DFT results

We ran SevenNet-l3i5 (machine-learned potential) on YScO3 [Pnma] and found that its formation energy is -3.53 eV per atom.

We ran PET-OMAD-S (machine-learned potential) on CaPd2GaGe [No. 129] and found that its formation energy is -0.75 eV per atom.

We ran r2SCAN+SOC on Pt6Ge3Si [Amm2] (remark: doubtful: it includes the strain energy of another functional's geometry) and found that its formation energy is -0.46 eV per atom.

We ran r2SCAN-L on MoReSn2S8 [No. 187] (remark: doubtful: it includes the strain energy of another functional's geometry) and found that its formation energy is -0.37 eV per atom.

We ran rev-vdW-DF2 on MgScMoO4 [No. 74] (remark: doubtful: it includes the strain energy of another functional's geometry) and found that its formation energy is -2.74 eV per atom.

When IrAsSe [No. 198] is calculated with HSE06 hybrid DFT, the formation energy is -0.75 eV per atom.

When Ru3PtAl4 [No. 166] is calculated with rVV10 (remark: doubtful: it includes the strain energy of another functional's geometry), the formation energy is -0.78 eV per atom.

We ran HSE06+D3(BJ) on Pt3TeSe2S3 [Cm] (remark: doubtful: it includes the strain energy of another functional's geometry) and found that its formation energy is -0.46 eV per atom.

We ran SevenNet-l3i5 (machine-learned potential) on VPd6CuAu [No. 8] and found that its formation energy is -0.15 eV per atom.

When Mn2Ag2AlS6 [No. 12] is calculated with r2SCAN meta-GGA (remark: doubtful: it includes the strain energy of another functional's geometry), the formation energy is -0.68 eV per atom.

We ran DFT-LDA on ordered Sn0.8Ge0.2Te [No. 166] (remark: doubtful: it includes the strain energy of another functional's geometry) and found that its formation energy is -0.24 eV per atom.

We ran PET-OMat-S (machine-learned potential) on SrPdSb [No. 194] and found that its formation energy is -0.90 eV per atom.

When RbNa2Au3Bi2 [No. 166] is calculated with HSE06 hybrid DFT, the formation energy is -0.37 eV per atom.

We ran BEEF-vdW on MgAgCl3 [No. 11] (remark: doubtful: it includes the strain energy of another functional's geometry) and found that its formation energy is -1.40 eV per atom.

We ran HSE06 hybrid DFT on Sr3CoC3N3 [No. 176] and found that its formation energy is -0.58 eV per atom.

We ran PBEsol+D3 on In4Sn2GaBi [P-4m2] (remark: doubtful: it includes the strain energy of another functional's geometry) and found that its formation energy is 0.02 eV per atom.

We ran r2SCAN meta-GGA on MnRh6CdIn4 [Cmmm] and found that its formation energy is -0.47 eV per atom.

We ran DFT (PBEsol) on CaZn3PS2Cl [Immm] and found that its formation energy is -0.73 eV per atom.

We ran BEEF-vdW on ScSbTe [No. 62] (remark: doubtful: it includes the strain energy of another functional's geometry) and found that its formation energy is -0.80 eV per atom.

We ran BEEF-vdW on Sc4CSe3 [No. 139] and found that its formation energy is -1.30 eV per atom.

When MgAg2SnTe3Se [No. 8] is calculated with DFT-LDA (remark: doubtful: it includes the strain energy of another functional's geometry), the formation energy is -0.23 eV per atom.

When InAl4P2As3 [No. 44] is calculated with r2SCAN meta-GGA, the formation energy is -0.61 eV per atom.

When SrNiCu2 [No. 160] is calculated with r2SCAN meta-GGA, the formation energy is -0.04 eV per atom.

When BaCa2Zn2Ga2 [No. 166] is calculated with HSE06 hybrid DFT (remark: doubtful: it includes the strain energy of another functional's geometry), the formation energy is -0.36 eV per atom.

We ran DFT (PBEsol) on VMo2 [Cmcm] and found that its formation energy is -0.12 eV per atom.

We ran PET-OMAD-S (machine-learned potential) on wurtzite-derived ZnTiN2 and found that its formation energy is -0.99 eV per atom.

We ran HSE06 hybrid DFT on Ru2Co [No. 164] (remark: doubtful: it includes the strain energy of another functional's geometry) and found that its formation energy is 0.16 eV per atom.

When Sr3In2As4 [C2/m] is calculated with HSE06 hybrid DFT, the formation energy is -0.95 eV per atom.

When SnGeAs4Te8 [No. 12] is calculated with PET-OMat-S (machine-learned potential) (remark: doubtful: it includes the strain energy of another functional's geometry), the formation energy is -0.05 eV per atom.

When CaMg2Al2N4 [No. 8] is calculated with PBEsol+D3(BJ) (remark: doubtful: it includes the strain energy of another functional's geometry), the formation energy is -1.29 eV per atom.

When Sr3BiO6 [R-3] is calculated with HSE06 hybrid DFT, the formation energy is -1.88 eV per atom.

We ran r2SCAN meta-GGA on SrAu5Ga [No. 119] and found that its formation energy is -0.44 eV per atom.